Calculated properties

Q: What does the study of a magnetic slab (r²SCAN) give for Tc2FeRh in I-4m2?
A: The increase in the most magnetic element's local moment at the surface is 0.18 μB.

Q: What does the study of a magnetic slab (r²SCAN) give for Mn2CoRu in F-43m?
A: The increase in the most magnetic element's local moment at the surface is 0.57 μB.

Q: What does the study of a magnetic slab (r²SCAN) give for monoclinic barium manganese ruthenium oxide (BaMn2Ru4O11) in C2/c, no. 15?
A: The increase in the most magnetic element's local moment at the surface is -0.17 μB.

Task: estimate the the study of a magnetic slab (r²SCAN) result for tetragonal manganese cobalt germanide (Mn3Co4Ge) in I4/mmm, no. 139.
Answer: increase in the most magnetic element's local moment at the surface 0.47 μB

Q: What does the study of a magnetic slab (r²SCAN) give for tetragonal MnFeGa2 intermetallic in P4/mmm, no. 123?
A: The increase in the most magnetic element's local moment at the surface is 0.43 μB.

Q: What does the study of a magnetic slab (r²SCAN) give for orthorhombic rhenium manganese boride (ReMn2B) in Cmcm, no. 63?
A: The increase in the most magnetic element's local moment at the surface is 0.71 μB.

Q: What does the study of a magnetic slab (r²SCAN) give for cubic Tc2FeCo intermetallic in F-43m, no. 216?
A: The increase in the most magnetic element's local moment at the surface is 0.01 μB.

Q: What does the study of a magnetic slab (r²SCAN) give for Mn2FeRh in F-43m?
A: The increase in the most magnetic element's local moment at the surface is 0.34 μB.